Calculated properties

LiRh2Zn3(131) surface in No. 65
functional: RPBE
CO adsorption energy (RPBE): -1.85 eV

ZrCoNi(001) surface in No. 74
functional: r2SCAN
specific surface energy: 2.25 J m-2